First-principles data

1. SrMg₆Sn₂ [P4/mmm], neutral Sr vacancy, 36-atom cell, from the pure elements: GGA-PBEsol formation energy 2.79 eV
2. Pd6CuAs [I4/mmm], (100) surface, 4.0 Å film: r²SCAN (remark: doubtful) density of states within about 0.2 eV of the Fermi level 0.863 states/eV per atom
3. CaLa₄Ag₅ [P4/mmm], neutral Ca on the La site (site 1 of 2), 40-atom cell: HSE06 density of states within about 0.4 eV of the Fermi level 0.687 states/eV per atom
4. CaP₂ [P2₁/m]: r²SCAN (remark: doubtful: the cells may differ in a second way, such as a distortion that only some of them made, so their differences needn't come from the stated change) bulk modulus 59 GPa
5. La₂Ir₃AgGa₄ [P4̄m2], neutral Ir vacancy (5-fold site), 30-atom cell: r²SCAN mean outward shift of the defect site's first shell of neighbours -0.060 Å, largest shift of a host atom 0.168 Å
6. Ti3NiS6 [R-3]: BEEF-vdW density of states within about 0.4 eV of the Fermi level 0.483 states/eV per atom
7. Ba₂LaAg₆ [P6/mmm], (101̄0) slab, 14.4 Å film: r²SCAN density of states within about 0.2 eV of the Fermi level 0.631 states/eV per atom
8. MnPd2Al4 [C2/m]: TM density of states within about 0.4 eV of the Fermi level 0.512 states/eV per atom, spin polarisation near the Fermi level -37.82 %, largest spin moment on one atom 2.900 μB
9. Y3TaO7 [Cmcm], La substituting for Y (8-fold site), 1 in 12: MACE-MPA-0 (machine-learned potential) substitution energy -0.32 eV
10. Ti₂Se [C2/m], (100) slab, 13.7 Å film: r2SCAN+SOC density of states within about 0.2 eV of the Fermi level 0.924 states/eV per atom
11. CdZn₂STeSe [Cm]: r²SCAN formation energy -0.73 eV/atom
12. Pd₃PtGe₂ [C2/c], (001) slab, 5.7 Å film: BLYP (remark: doubtful: it includes the strain energy of another functional's geometry) surface energy 0.78 J/m2
13. Mg3ZnO4 [P-43m], P substituting for O, 1 in 16: GGA-PBEsol net spin moment of the cell 0.999 μB, largest spin moment on one atom 0.305 μB
14. CaB₂S₄ [Cc], neutral S vacancy (site 4 of 4), 42-atom cell: LDA calculated widest gap near the Fermi level 1.982 eV, calculated gap between filled and empty levels 1.982 eV
15. SrPd₂GeP [I4mm], Pt at the Pd position, 1 in 10: r2SCAN+SOC density of states within about 0.4 eV of the Fermi level 0.454 states/eV per atom
16. BaMgCdPAs [Cmc21]: GGA-PBEsol mean electron effective mass 0.42 m_e